Simulation summary

With transition-state theory on RPBE with r²SCAN+rVV10's prefactor, we obtain for Cu/Cu(111), single adatom at a B-type step with alternating Cu and Si edge atoms (remark: the same calculation in r2SCAN+rVV10 missed its lab check on barriers; the added element's arrangement is assumed) a k$_{edge}$ per path for hopping along the step foot (T = 25 °C) of 41000 s⁻¹, a k$_{edge}$ per path for hopping along the step foot (T = 100 °C) of 1.5e+06 s⁻¹, a k$_{edge}$ per path for hopping along the step foot (T = 250 °C) of 9.1e+07 s⁻¹ and a k$_{edge}$ per path for hopping along the step foot (T = 400 °C) of 8.9e+08 s⁻¹.